First-principles data

Q: What does LAK on r2SCAN geometries give for a Zn atom (bonded to 4 O at 1.87 to 2.20 Å) in a-InGaZnO (In:Ga:Zn = 10:1:1) (defect-free, quenched sample 1) (remark: such values missed their lab check; a learned potential made the glass)?
A: The quadrupole coupling C_Q of ⁶⁷Zn is 46.8 MHz.

Q: What does ωB97M-V/SMD//B3LYP-D4 with no outer waters give for aqueous [V(OH)3(H2O)3] (octahedral, triplet)?
A: The lowest Wiberg bond order from V to hydroxide is 0.59, the highest Wiberg bond order from V to hydroxide is 0.70, the lowest Wiberg bond order from V to water is 0.18 and the highest Wiberg bond order from V to water is 0.27.

Task: estimate the transition-state theory on r2SCAN+rVV10 result for the etch step (*O)3Ge(OH) + HF(g) + H2O(g) → (*O)3GeF + H2O(g) + H2O(g) (HF replacing OH, with H2O as the proton's relay; Ge in place of the reacting Si atom) on α-cristobalite SiO₂(101) slab terminated by 4.9 single Si–OH groups per nm² of surface (1.63 nm² cell) (remark: this method missed its lab check on barriers; a lower path may exist; the products lie above the transition state).
Answer: log10 of the rate constant of crossing the barrier in s⁻¹ (from the adsorbed state, 25 °C) 1.7, log10 of the rate constant of crossing the barrier in s⁻¹ (from the adsorbed state, 250 °C) 6.1 and log10 of the rate constant of crossing the barrier in s⁻¹ (from the adsorbed state, 600 °C) 8.4

Q: What does B3LYP-D4/C-PCM with no outer waters give for [Hf(OH)₃(H₂O)₄]⁺(aq) (pentagonal bipyramidal, singlet)?
A: The highest harmonic wavenumber is 3850 cm-1.

Task: estimate the HSE06 hybrid DFT result for a Rh_In center in bixbyite In₂O₃ (Ia3̄) (on the 8a site with 6 O neighbours at a mean 2.18 Å, with the pure elements as reservoirs) (remark: a hybrid suits this metal reservoir poorly; not checked against measurements).
Answer: formation energy with Fermi level in mid gap 1.78 eV, most stable charge with Fermi level in mid gap 1 e, formation energy with Fermi level at valence band top (charge +4) -0.03 eV, formation energy with Fermi level at valence band top (charge +2) -0.03 eV, formation energy with Fermi level at valence band top (charge +1) 0.48 eV and formation energy with Fermi level at valence band top (charge 0) 1.87 eV

Q: What does optB88-vdW//r2SCAN+rVV10 give for the reaction O-[C6H11]* + Hf(NMe2)4 → O-Hf(NMe2)3* + [C6H11]NMe2 (Hf(NMe2)4 = tetrakis(dimethylamido)hafnium) at a full inhibitor layer of 3-hexyne (bound by hexyne + H* → C6H11*; 2.5 per nm²) on amorphous HfO₂ surface with an OH density of 6.7 nm⁻² (1.19 nm² cell) (remark: not checked against measurements; one patch of a glass that a learned potential made)?
A: The reaction energy (from the separated reactants to the adsorbed products) is -0.88 eV.

Task: estimate the ωB97X-D3(BJ) result for the transition state of the gas-phase protolysis Pt(CH3)2(cod) + HCOOH → Pt(HCOO)(CH3)(cod) + CH4 (singlet path; cod: 1,5-cyclooctadiene).
Answer: Pt-C distance (breaking bond) 2.25 Å, Pt-C Mayer bond order (breaking bond) 0.50, H-O distance (breaking bond) 1.41 Å, H-O Mayer bond order (breaking bond) 0.28, Pt-O distance (forming bond) 2.76 Å and Pt-O Mayer bond order (forming bond) 0.23

Q: What does CCSD(T)//ωB97X-D3(BJ) give for the dissociative attachment process e + CFClI₂ → Cl + CFI₂⁻ in the gas phase (remark: not checked against measurements)?
A: The thermochemical threshold energy at 0 K is 0.58 eV.

Task: estimate the PBE0-D3(BJ)//ωB97X-D3(BJ) result for the gas-phase dissociative electron attachment e⁻ + GaH(OiPr) → Ga(OiPr) + H⁻ (remark: not checked against measurements).
Answer: thermochemical threshold energy at 0 K 0.46 eV

Task: estimate the HSE06 on r2SCAN geometries result for an O atom (bonded to 2 In and 1 Zn; 3.59 Å from the defect) at an O vacancy holding one H (charge -1; as H on metal; the missing O was bonded to 2 In and 2 Zn; nearest metals In at 1.7 Å, Zn at 1.8 Å, In at 2.1 Å, Zn at 2.3 Å and Ga at 3.4 Å) in amorphous InGaZnO₄ with a low mass density of 5.24 g cm⁻³ (remark: such values missed their lab check; a learned potential made the glass; it may ionize in a larger cell; metals trap two of the electrons, and in HSE06 such forms are almost never as stable as charge +1).
Answer: quadrupole coupling C_Q of ¹⁷O 5.08 MHz

Q: What does harmonic transition-state theory on rev-vdW-DF2 give for SiF* + H* → HF* + Si* on Rh(111) (remark: this method missed its lab check on barriers)?
A: The log10 of the forward rate constant in s⁻¹ (200 °C, per site at unit coverages) is -10.5, the log10 of the forward rate constant in s⁻¹ (300 °C, per site at unit coverages) is -6.3, the log10 of the forward rate constant in s⁻¹ (400 °C, per site at unit coverages) is -3.3 and the log10 of the backward rate constant in s⁻¹ (300 °C, per site at unit coverages) is 9.5.

Q: What does harmonic transition-state theory on RPBE//rev-vdW-DF2 give for the elementary step IrF₂* + H* → IrF* + HF* on Ir(111)?
A: The log10 of the forward rate constant in s⁻¹ (200 °C, per site at unit coverages) is 8.4, the log10 of the forward rate constant in s⁻¹ (300 °C, per site at unit coverages) is 9.1, the log10 of the forward rate constant in s⁻¹ (400 °C, per site at unit coverages) is 9.5 and the log10 of the backward rate constant in s⁻¹ (300 °C, per site at unit coverages) is 4.5.